DFT results

R-3m RbTmO2(0001) on Fm-3m KBr(110)
functional: r2SCAN+rVV10
work of separation: 0.142 J/m²
shortest distance across: 3.50 Å
interface dipole: -0.451 eV

interface of Ca₀.₅Pb₀.₅Zr₀.₅Hf₀.₅O₃ with potassium tantalate (substrate: Ca₀.₅Pb₀.₅Zr₀.₅Hf₀.₅O₃(001))
functional: a dielectric-dependent hybrid + spin-orbit coupling
remark: this method failed a lab check: barrier for electrons
electron barrier from the first layer into the second: -1.75 eV

tin(100) on a Sr-terminated strontium zirconate (101) substrate
functional: r2SCAN+rVV10
spacing: 2.81 Å

tetragonal MnPd(110)/fcc gold(110) junction, coincidence cell 3
functional: r2SCAN+rVV10
work of separation: 2.88 J/m²
shortest distance across: 2.62 Å
contact potential: -0.927 eV

interface of In₀.₁₈₇₅Ga₀.₈₁₂₅As with gallium arsenide (substrate: GaAs(001))
functional: HSE06 + spin-orbit coupling
electron barrier from the first layer into the second: 0.193 eV
hole barrier from the first layer into the second: 0.0769 eV
calculated first layer's gap: 1.03 eV
calculated second layer's gap: 1.30 eV

gadolinium disilicide/silicon(001) Schottky contact
functional: r²SCAN
interface energy: 0.771 J/m²

In0.25Ga0.75As/GaAs0.5625Sb0.4375 on GaAs(001)
functional: HSE06 + spin-orbit coupling
electron barrier from the first layer into the second: 0.390 eV
hole barrier from the first layer into the second: -0.474 eV
calculated first layer's gap: 0.950 eV
calculated second layer's gap: 0.866 eV

GaS on PtTeSe
functional: r2SCAN+rVV10 with HSE06 band edges
electron barrier from the lower sheet into the upper: 0.956 eV

orthorhombic barium titanate (010)/tetragonal tin dioxide (110) junction, coincidence cell 2
functional: r2SCAN+rVV10
work of separation: 1.69 J/m²
shortest distance across: 2.02 Å
interface dipole: -1.53 eV

orthorhombic lanthanum yttrium oxide (001)/cubic indium arsenide (110) junction
functional: r2SCAN+rVV10
work of separation: 1.30 J/m²
shortest distance across: 2.16 Å
interface dipole: -1.51 eV

P63/mmc Mg(0001) on Fm-3m Fe3Al(111)
functional: r2SCAN+rVV10
work of separation: 2.34 J/m²
shortest distance across: 2.58 Å
contact potential: 0.0573 eV

titanium nitride (001) on a rutile-structured titanium dioxide (101) substrate
functional: r2SCAN+rVV10 with HSE06 band edges
electron barrier: 0.282 eV